Calculated properties

Q: What does MS-PBEl give for Os substituting for Fe in HfCrFeAl (space group F-43m) (1 in 8) (remark: doubtful)?
A: The calculated largest gap near E_F is 0.754 eV and the calculated highest occupied to lowest unoccupied eigenvalue gap is 0.754 eV.

Q: What does r²SCAN+D3(BJ) give for WMo3Se5Te3 (space group Pm)?
A: The calculated largest gap near E_F is 0.865 eV and the calculated highest occupied to lowest unoccupied eigenvalue gap is 0.865 eV.

Q: What does r²SCAN+rVV10 give for a neutral missing sodium atom (site 1 of 2) in trigonal Cl6 Mo1 Na3 (space group No. 163) (40-atom supercell) (remark: doubtful: the run may have ended in a false, metastable or unconverged electronic or spin state)?
A: The calculated largest gap near E_F is 1.651 eV and the calculated highest occupied to lowest unoccupied eigenvalue gap is 0.000 eV.

Task: estimate the hybrid DFT (HSE06) result for a sulfur dopant on an oxygen site (4-fold site) in trigonal Ba1 Ca2 Mg1 O8 Si2 (space group No. 147) (x_S = 12.5%).
Answer: calculated largest gap near E_F 5.837 eV and calculated highest occupied to lowest unoccupied eigenvalue gap 5.837 eV

Task: estimate the optPBE-vdW result for the neutral potassium self-interstitial in orthorhombic Cd1 Cs1 F5 K2 (space group No. 71) (36-atom supercell).
Answer: calculated largest gap near E_F 4.418 eV and calculated highest occupied to lowest unoccupied eigenvalue gap 0.000 eV

Task: estimate the DFT (r2SCAN) result for a neutral Ga vacancy (next to 4 As) in Ga8P3As3Sb2 (space group Amm2) (32-atom cell).
Answer: calculated largest gap near E_F 0.736 eV and calculated highest occupied to lowest unoccupied eigenvalue gap 0.000 eV

Task: estimate the DFT (r2SCAN) result for a neutral missing oxygen atom (3-fold site) in monoclinic Al1 O5 Sr1 V1 (space group No. 15) (32-atom supercell) (remark: doubtful).
Answer: calculated largest gap near E_F 2.489 eV

Q: What does hybrid DFT (HSE06) give for a neutral missing sulfur atom (site 4 of 4) in monoclinic Pb3 S4 Sn1 (space group No. 6) (32-atom supercell)?
A: The calculated largest gap near E_F is 0.269 eV and the calculated highest occupied to lowest unoccupied eigenvalue gap is 0.269 eV.